Calculated properties

formula & symmetry & case & theory & shortest Cd-Te distance (among the unstrained crystal's neighbours, at the highest stress) [Å] & longest Cd-Te distance (among the unstrained crystal's neighbours, at the highest stress) [Å] \\
\hline
cadmium telluride & #216 & shear plane (111), shear direction [11-2], remaining stresses zero & r2SCAN & 2.83 & 2.95 \\